Compound  Space group  Case  Theory  Remark  Result
Bi1 Sc5 Te4(010) surface  Immm  5.8 Å slab  r2SCAN  -  near-Fermi-level density of states (DOS, window half-width ≈ 0.2 eV) 0.755 states/eV per atom
TiO  P-62m  -  LDA  doubtful: the average over energy may be far from the value at the Fermi level itself, and can even change the other way  near-Fermi-level density of states (DOS, window half-width ≈ 0.4 eV) 0.275 states/eV per atom
As2 Ga3 In1 P2  P3m1  neutral antisite P on the As sublattice (next to 4 Ga), vs. pure elements, 32 atoms/cell  PBEsol  -  formation energy E_f -0.13 eV
Be2 Hg1 Se1 Te3 Zn1  Pmm2  -  PBEsol  doubtful  static k value 12.8
Mo1 P2 Sb2 W1  Cm  -  revTPSS  doubtful: it includes the strain energy of another functional's geometry  formation energy from the elements -0.20 eV per atom
Bi2 Fe1 Sc3 Zr3  P-62m  -  HSE06  doubtful: the cells may differ in a second way, such as a distortion that only some of them made, so their differences needn't come from the stated change  near-Fermi-level density of states (DOS, window half-width ≈ 0.4 eV) 0.884 states/eV per atom
Co2 Pd1 Y4  C2/m  -  HISS  -  V/N 21.6 Å3/atom
Mg2Cd3SSe4  Cm  -  r2SCAN  -  unit-cell parameter a 7.351 Å; b lattice parameter 4.244 Å; unit cell dimension c 17.53 Å
Ba2 Cu2 O3 S1  Fmmm  -  HSE12s  -  V/N 17.5 Å3/atom
Mg2 S2 Se1 Zn1(110) surface  Cmc2_1  18.0 Å slab  HISS  -  ionisation energy 7.41 eV
rhombohedral LaCuO3  -  Ra-on-La substitution, 12.5% Ra doping  r2SCAN  doubtful  near-Fermi-level density of states (DOS, window half-width ≈ 0.4 eV) 0.221 states/eV per atom
Cd2 Hg3 S3 Se2  Imm2  Sb-on-Se substitution (site 2 of 2), 1 out of 6  PBEsol  doubtful  total spin moment ms of the cell 0.263 Bohr magnetons; largest single-site spin moment (m_max) 0.059 Bohr magnetons
K2ScRuO6  Fm-3m  Ca substituting for Sc, 1 in 4  AM05  doubtful: it includes the strain energy of another functional's geometry  ΔE_sub 3.08 eV
Ga1 O3 Sc1  R3  neutral native Ga interstitial, 40-atom simulation cell  PBEsol  -  total spin moment ms of the cell 1 Bohr magnetons; largest single-site spin moment (m_max) 0.106 Bohr magnetons
Ir1 La1 O1 Sb1  P4/nmm  -  TM  -  near-Fermi-level density of states (DOS, window half-width ≈ 0.2 eV) 0.336 states/eV per atom
RhPt4  R-3m  -  PET-OMAD-S (machine-learned potential)  -  Hill shear modulus 70.13 GPa; E_Hill 193.6 GPa; elastic stiffness c11 385.4 GPa; elastic stiffness c12 222.1 GPa; elastic stiffness c13 202.8 GPa; elastic stiffness c33 392.1 GPa
Pd7 Si2 Sr3  C2/m  Bi-on-Si substitution, 1 out of 6  r2SCAN+SOC  doubtful: it includes the strain energy of another functional's geometry  ΔE_sub 2.13 eV
Hf1 In1 Sc2(110) surface  P4/mmm  6.9 Å slab  r2SCAN  -  specific surface energy 1.32 J m-2
Ca2 Cu4 Ge1 Si1  P-3m1  Pd-on-Cu substitution (next to 3 Cu and 3 Si), 1 out of 16  PBEsol  -  ΔE_sub -0.89 eV
Hf5Ti3C8  P1  neutral Ti vacancy (site 1 of 3), 48-atom cell  r2SCAN+SOC  -  near-Fermi-level density of states (DOS, window half-width ≈ 0.4 eV) 0.220 states/eV per atom
Bi3 Sb1 Se1 Te5  R3m  S-on-Se substitution, 1 out of 4  rVV10  -  ΔE_sub -0.08 eV
K4InBr5  I4/m  (001) surface, 13.1 Å film  HSE06  -  electron affinity χ 1.18 eV
TbAg2Si2  I4/mmm  (100) surface, 4.1 Å film  mBEEF  -  specific surface energy 1.18 J m-2
Ti2IrSi2  C2/m  (010) surface, 7.7 Å film  r2SCAN  -  near-Fermi-level density of states (DOS, window half-width ≈ 0.2 eV) 0.788 states/eV per atom